ordered In0.5Ga0.25Al0.25As (space group I-4), Si on the Ga site / the study of a defect (r2SCAN, against HSE06's band edges) / defect's formation energy in mid-gap, under the growth that favours it: 0.10 eV
copper zinc aluminum sulfide CuZnAlS3 (space group C222_1), P on the S site / the study of a defect (r2SCAN, against HSE06's band edges) / defect's formation energy in mid-gap, under the growth that favours it: 0.01 eV
K2Ag(HF2)I2 (space group C222_1), K vacancy / the study of a defect (r2SCAN+rVV10, against HSE06's band edges, with one trapped carrier's self-interaction removed) / defect's formation energy in mid-gap, under the growth that favours it: -0.64 eV
ordered Ba1.5Sr0.5GaSbO6 (space group Pn-3m), K on the Ba site / the study of a defect (r2SCAN, against HSE06's band edges, with one trapped carrier's self-interaction removed) / defect's formation energy in mid-gap, under the growth that favours it: 1.33 eV
ordered MgSe0.5S0.5 (space group Pmmn), Li on the Mg site / the study of a defect (r2SCAN, against HSE06's band edges, with one trapped carrier's self-interaction removed) / defect's formation energy in mid-gap, under the growth that favours it: -0.74 eV
ZnSiN2 (space group Pmc21), interstitial Ag / the study of a defect (r2SCAN, against HSE06's band edges, with one trapped carrier's self-interaction removed) / defect's formation energy in mid-gap, under the growth that favours it: 7.33 eV / mid-gap cost of interstitial Ag from its element: 7.14 eV
zinc beryllium telluride ZnBe3Te4 (space group I-42m), interstitial H atom / the study of a defect (r2SCAN+rVV10, against HSE06's band edges) / defect's formation energy in mid-gap, under the growth that favours it: 1.73 eV
K3SiPo3 (space group C2/c), interstitial H atom / the study of a defect (r2SCAN+rVV10, against HSE06's band edges) / defect's formation energy in mid-gap, under the growth that favours it: 1.66 eV / formation energy of interstitial H⁺ at the valence-band top: 0.71 eV
copper indium aluminum telluride Cu3In2AlTe6 (space group I-42d), interstitial H atom / the study of a defect (r2SCAN+rVV10, against HSE06's band edges) / defect's formation energy in mid-gap, under the growth that favours it: 1.69 eV
mercury beryllium telluride HgBe2Te3 (space group Imm2), interstitial H atom / the study of a defect (r2SCAN+rVV10, against HSE06's band edges) / defect's formation energy in mid-gap, under the growth that favours it: 1.58 eV
CuMg4Zn4Be6AlTe16 (space group I-4), Li on the Be site / the study of a defect (r2SCAN, against HSE06's band edges, with one trapped carrier's self-interaction removed) / defect's formation energy in mid-gap, under the growth that favours it: -0.05 eV
ZnAl8As6Se4 (space group C222), Be on Al's site / the study of a defect (r2SCAN+rVV10, against HSE06's band edges, with one trapped carrier's self-interaction removed) / defect's formation energy in mid-gap, under the growth that favours it: 0.66 eV
rubidium silver hafnium telluride Rb2Ag2HfTe4 (space group P4_2/mcm), interstitial H atom / the study of a defect (r2SCAN, against HSE06's band edges) / defect's formation energy in mid-gap, under the growth that favours it: 1.70 eV / formation energy of interstitial H⁺ at the valence-band top: 1.19 eV
half-Heusler TiCoSb, Fe on the Co site / the study of a defect (r2SCAN, against HSE06's band edges) / defect's formation energy in mid-gap, under the growth that favours it: 0.15 eV
ordered BSe0.5S0.5 (space group R3m), interstitial H atom / the study of a defect (r2SCAN+rVV10, against HSE06's band edges) / defect's formation energy in mid-gap, under the growth that favours it: 2.37 eV
BaLaAlTiO6 (space group P4/nmm), interstitial Na atom / the study of a defect (r2SCAN, against HSE06's band edges, with one trapped carrier's self-interaction removed) / defect's formation energy in mid-gap, under the growth that favours it: 3.30 eV / mid-gap cost of interstitial Na from its element: 3.11 eV